Computed values

crystal  space group  system  functional  remark  total magnetic moment per atom [μB per atom]
KGeVCl6  No. 149  -  LDA  -  0.2
ScTi4In5(1 1 0) surface  No. 123  thickness t = 8.5 Å  r2SCAN  doubtful  0.5
CoCuAl3(11-20) surface  No. 160  thickness t = 5.5 Å  HSE06  -  0.4
Fe3PtNi2  P4/mmm  (110) surface, 3.6 Å film  HSE06  -  2.0